| compound | space group | method | ⟨d_NN⟩ (Lu site, 6-fold coordination) [angstrom] |
|---|---|---|---|
| LuInGa2O6 | Cm, no. 8 | DFT (PBE) | 2.239 |